DFT results

Formula, Symmetry, experiment, Functional, Compression modulus [GPa]
TaC, R3̄m, TaC (Fm-3m): bulk modulus 330 GPa, r2SCAN meta-GGA, 324